Simulation summary

We ran rSCAN on MgCdZn3SSe4 (Cm) (remark: doubtful: it includes the strain energy of another functional's geometry) and found that its E_form is -0.96 eV atom⁻¹. When AsB5N2P2 (R3m) is calculated with HSE, the E_form is -0.18 eV atom⁻¹.